DFT results

Within r2SCAN meta-GGA, a (10-12)-oriented trigonal La2Pd4InGa surface [P-3m1] (top layer Pd, then LaPd) is found to have a workfunction of 3.54 eV.

A H vacancy in triclinic C10H12CdN4O4 [P-1] (2i site at (0.32, 0.55, 0.2)) was studied in r²SCAN+rVV10 with HSE06 band edges, where its charge-state transition level (+/0) referenced to the VBM equals 2.36 eV, its donor ionization energy (+/0) equals 2.57 eV, its acceptor ionization energy (0/-) equals 2.81 eV and its charge-state transition level (0/-) under the CBM equals 2.12 eV.

a (20-1)-oriented monoclinic Ba2Nb6O15(TeO3)2 surface [C2/m] (top layer a half-occupied layer of O, then O) was studied in r2SCAN meta-GGA, where its computed Eg(surface) equals 2.47 eV.

Al on Zn's site in MgZnTe2 [I-42d] (in the growth that favours it most) was studied in r²SCAN+rVV10 with HSE06 band edges (remark: further charges may be stable), where its E_form (EF at midgap) equals 0.17 eV.

Within HSE06 hybrid DFT, Cl on S's site in Nd10S19 [P42/n] (site 2a at 0.25 0.25 0.25) (remark: 4f levels left out) is found to have a charge-state transition level (+/0) referenced to the VBM of 1.17 eV and a donor ionization energy (+/0) of 0.02 eV.

a (010)-oriented orthorhombic Na2LiGaAs2 surface [Cmce] (top layer Na, then As, from the bulk band edges) was studied in r2SCAN meta-GGA, where its E_vac − E_VBM equals 2.77 eV.

Within HSE06 hybrid DFT, interstitial Pt in ZrO2 [P42/nmc] (remark: further charges may be stable) is found to have a charge-state transition level (5+/4+) referenced to the VBM of 1.12 eV, a charge-state transition level (5+/4+) under the CBM of 4.59 eV, a charge-state transition level (4+/2+) referenced to the VBM of 2.52 eV, a charge-state transition level (4+/2+) under the CBM of 3.20 eV, a charge-state transition level (2+/0) referenced to the VBM of 3.48 eV and a charge-state transition level (2+/0) under the CBM of 2.24 eV.

A self-localized electron in monoclinic Nd(IO3)3 [P2_1/c] was studied in r2SCAN meta-GGA, where its trapping energy E_trap equals 1.17 eV, its energy level below the conduction band minimum equals 3.35 eV, its structural distortion energy ΔE_dist equals 2.18 eV and its hopping barrier equals 0.74 eV.

C12H10Cu3N36O2 [P-1] was studied in r²SCAN+rVV10, where its computed energy band gap of an isolated layer equals 1.64 eV and its computed single-layer minimum direct Eg (same spin channel) equals 1.73 eV.

Within r2SCAN meta-GGA, a disordered solid solution of TiZrInN [P6_3/mmc] is found to have an atomic volume of 15.9 Å³/atom.

Within r2SCAN meta-GGA, a (110)-oriented cubic Sc6In2O surface [Fm-3m] (top layer a half-occupied layer of Sc, then Sc2In2O) is found to have a direction-averaged surface stress (tensile positive) of 0.7 N/m.

Within r²SCAN+rVV10 with HSE06 band edges, a F-on-S substitution in orthorhombic YGaS3 [Ama2] (4b position, fractional coordinates 0.25, 0.39, 0.71, optimal growth conditions for forming the defect) is found to have a defect formation energy at the valence band maximum (q = +1) of -0.26 eV, a defect formation energy at the valence band maximum (q = 0) of 1.62 eV and a defect formation energy at the valence band maximum (q = -1) of 3.64 eV.

The Li-vacancy pair (Li(Zn)–V(Ga)) in monoclinic InGaZnO4 [P2/m] (ordered alloy structure) was studied in HSE06 hybrid DFT (remark: the host may rearrange around Li_Zn–v_Ga(-1); Li_Zn–v_Ga can rearrange into a lower defect), where its metastable charge-state transition level (-/2-) referenced to the VBM equals 2.27 eV and its metastable charge-state transition level (-/2-) under the CBM equals 0.71 eV.

The (010) surface of Cu2SiTe3 [Imm2] (ending in CuTe over SiTe) was studied in r²SCAN+rVV10, where its specific surface energy equals 0.45 J m⁻².

Within r²SCAN+U, the (010) surface of La2NiScO6 [P21/c] (ending in O over O and La2NiScO2, from the bulk band edges) is found to have an E_vac − E_VBM of 5.82 eV.

Within r²SCAN+rVV10, triclinic Hg(AsF6)Br [P1] is found to have an As–F nearest-neighbor distance of 1.71 angstrom, a Hg–F nearest-neighbor distance of 2.47 angstrom and a Hg–Br nearest-neighbor distance of 2.54 angstrom.

A disordered solid solution of GeSn (Sn fraction 0.111) [Fd-3m] was studied in r2SCAN meta-GGA, where its ⟨dNN(Ge–Ge)⟩ equals 2.47 angstrom, its mean separation between nearest-neighbor germanium and tin atoms equals 2.61 angstrom and its ⟨dNN(Sn–Sn)⟩ equals 2.75 angstrom.

Within DD-RSH-CAM, a Zr-on-La substitution in monoclinic LaCuTeS [P2_1/c] (remark: further charges may be stable) is found to have a charge-state transition level (+/0) referenced to the VBM of 0.87 eV and a donor ionization energy (+/0) of 0.23 eV.

Within r2SCAN meta-GGA, tetragonal CaGeN2 [I-42d] is found to have an atomic volume of 13.1 Å³/atom.

Within r²SCAN+rVV10 with HSE06 band edges, a Cu vacancy in orthorhombic La2CuGaSe5 [Cmc2_1] (in the growth regime where the defect forms most readily) is found to have a defect formation energy at the valence band maximum (q = +1) of 1.09 eV, a defect formation energy at the valence band maximum (q = 0) of 0.84 eV and a defect formation energy at the valence band maximum (q = -1) of 0.87 eV.

Within r2SCAN meta-GGA, a neutral Sn vacancy in Nb2SnC MAX phase [P6_3/mmc] (Sn-rich) is found to have a formation energy E_f of 1.21 eV.

A Mg-on-Al substitution in w-AlN was studied in HSE06 hybrid DFT (remark: further charges may be stable), where its PL band width W(300 K) for electron capture by the 0 state equals 0.58 eV.

Within DD-RSH-CAM, an O self-interstitial in trigonal Ba5Ta4O15 [P-3m1] (remark: further charges may be stable) is found to have a charge-state transition level (4+/3+) referenced to the VBM of 0.45 eV, a charge-state transition level (4+/3+) under the CBM of 5.19 eV, a charge-state transition level (3+/2+) referenced to the VBM of 1.13 eV, a charge-state transition level (3+/2+) under the CBM of 4.50 eV, a charge-state transition level (2+/0) referenced to the VBM of 1.87 eV and a charge-state transition level (2+/0) under the CBM of 3.76 eV.

The Zn-C pair (Zn(Si)–C(i)) in diamond cubic Si was studied in HSE06 hybrid DFT (remark: Zn_Si–C_i(0) can rearrange into a lower defect; Zn_Si–C_i(0) has rearranged away from the named sites; the host may rearrange around Zn_Si–C_i(0); Zn_Si–C_i can rearrange into a lower defect), where its acceptor ionization energy (0/-) equals 0.68 eV and its charge-state transition level (0/-) under the CBM equals 0.46 eV.